DFT results

Task: estimate the LAK on r²SCAN geometries result for cubic BN (F-43m) containing 2.7×10²¹ cm⁻³ substitutional Si on B sites (3.12% site fraction) (neutral dopants arranged periodically, fixed undoped r2SCAN cell, without spin-orbit interaction) (remark: not checked against measurements).
Answer: v_doped/v_undoped (band velocity at the Fermi surface, supercell folding corrected) 0.99, fraction of spectral weight remaining in the unfolded band at the Fermi surface (FS) 92 %, Si character of the band at the Fermi surface 11 % and wavefunction weight of the undoped band on the replaced atom at kF 2.0 %

Task: estimate the r2SCAN result for interstitial Fe (Fe_i) in rutile MgF2 (remark: a lower state may be missing).
Answer: unpaired-spin count for q = +3 5, unpaired-spin count for q = +2 4, unpaired-spin count for q = +1 3, Fe site-projected magnetic moment inside the PAW augmentation sphere, defect charge +3 4.28 Bohr magnetons, Fe site-projected magnetic moment inside the PAW augmentation sphere, defect charge +2 3.68 Bohr magnetons and Fe site-projected magnetic moment inside the PAW augmentation sphere, defect charge +1 2.83 Bohr magnetons